Calculated properties

Formula, Case, Theory, Remark, Result
Ru(acac)2(CO)2* → Ru(CH3C(O)CHC(CH2)O)(acac)(CO)2* + H* on Ru(10-15) with 5.9 NH nm⁻² preadsorbed, "1.69 nm² cell, acac: acetylacetonate", r2SCAN+rVV10//rev-vdW-DF2, the same calculation in rev-vdW-DF2 missed its lab check on clean surfaces' barriers; the search may have missed a lower arrangement of the layer, activation energy from the adsorbed reactant 0.77 eV; transition-state energy referenced to the vapour-phase reactant -2.04 eV
the reaction CC(O)CHC(O)O* → OC(O)CHCO* + C* on Pt(111), -, RPBE//rev-vdW-DF2, -, activation energy from the adsorbed reactant 0.51 eV
the reaction CH2NH2* → CH2* + NH2* on Al-terminated D023-ZrAl3(110), -, r2SCAN+rVV10//rev-vdW-DF2, the same calculation in rev-vdW-DF2 missed its lab check, activation energy from the adsorbed reactant 1.75 eV
reaction SiH2Cl2* → SiH2Cl* + Cl* on Si-terminated MnP-type RhSi(011) (axes b < a < c) precovered with 4.4 CH2CHCH2 per nm², cell cross-section 1.58 nm^2, optB88-vdW//rev-vdW-DF2, "the same calculation in rev-vdW-DF2 missed its lab check on clean surfaces' barriers; the barrier may be too high, as the path starts above the reactants' lowest state; the layer rearranges into a higher form than its reference, and a lower one may exist", activation energy from the adsorbed reactant 2.60 eV; transition-state energy referenced to the vapour-phase reactant 2.10 eV
fragmentation of surface-bound Ta(CH3)3Cl2 into surface-bound Ta(CH3)2Cl2 and CH3 on aluminum-terminated Al3Ta(110) with 17.2 predeposited aluminum atoms per square nanometer, cell cross-section 1.4 nm^2, r2SCAN+rVV10//rev-vdW-DF2, the same calculation in rev-vdW-DF2 missed its lab check on clean surfaces' barriers; DFT didn't follow the whole path, activation energy from the adsorbed reactant 0.77 eV; transition-state energy referenced to the vapour-phase reactant 0.29 eV
reaction Pt(CH2CHCH2)2* → Pt(CH2CHCH2)* + CH2CHCH2* on Si-terminated PtSi(011) (axes b < a < c) precovered with 15.8 Si per nm², cell cross-section 1.58 nm^2, optB88-vdW//rev-vdW-DF2, "the same calculation in rev-vdW-DF2 missed its lab check on clean surfaces' barriers; the surface itself rearranges; the barrier may be far too high, as the path may not begin at the reactant's lowest pose; the search may have missed a lower arrangement of the layer", activation energy from the adsorbed reactant 0.69 eV
reaction Mo(CH2CHCH2)Cp(CO)2* → Mo(cyclo[CCHCHCHCH])(CH2CHCH2)(CO)2* + H* on Mo(111), -, RPBE//rev-vdW-DF2, -, activation energy from the adsorbed reactant 0.70 eV; transition-state energy referenced to the vapour-phase reactant -1.35 eV
"loss of one H atom from adsorbed CH2NC(CH3)NCH to the Al/Ru-terminated RuAl(110) surface, leaving CHNC(CH3)NCH* and H*", -, r2SCAN+rVV10//rev-vdW-DF2, the same calculation in rev-vdW-DF2 missed its lab check; the slab's lower magnetic state isn't used, activation energy from the adsorbed reactant 0.19 eV